Li2PbPuCl8 in P-1 / r²SCAN+rVV10 / Js: 0.14 T
Hf4MnPd in P4/mmm / r²SCAN / Js: 0.37 T / degree of spin polarisation at the Fermi energy: -17 %